Computed values

Sr₂NH in Fd3̄m (keeping the Sr₂NF lattice) was studied in HSE06, where its calculated direct gap Eg,dir equals 2.560 eV and its harmonic average of the effective mass of holes over crystal directions equals 4.122 m₀.